First-principles data

[r2SCAN+rVV10] bare diamond(001) surface, 2×1 reconstructed, neutral N atom on C's site, surface cell area 1.01 nm² (remark: a carrier lies partly on the slab's underside; its electronic state is in doubt; the reference's carrier lies at the surface, so it depends on that one's depth): average N–host bond length for N in the second atomic layer = 1.54 angstrom, mean host–N bond length for substitutional N in the third atomic layer between the dimer rows = 1.59 angstrom, average N–host bond length, fourth atomic layer, between dimer rows = 1.60 angstrom, mean bond length of N to its host neighbors in the fourth layer below a dimer row = 1.54 angstrom